Simulation summary

Task: estimate the PET-MAD result for a (001)-oriented PbBi25MnThTe7Se11S3 surface (P1).
Answer: ΔE_ads of undissociated H2O (relaxed and computed with an ML potential) -0.12 eV

Q: What does PET-MAD give for the (110) surface of Mo3Si4 (I4/mmm)?
A: The ΔE_ads of undissociated H2O (relaxed and computed with an ML potential) is -0.97 eV.